| Crystal | Space group | Functional | Result |
|---|---|---|---|
| SiSb₄Se₇ | P3̄m1 | optB88-vdW | volume 27.4 Å³/atom |
| Mo₂TiS₆ | P3̄1m | PBEsol+SOC | density of states within about 0.2 eV of the Fermi level 0.500 states/eV per atom |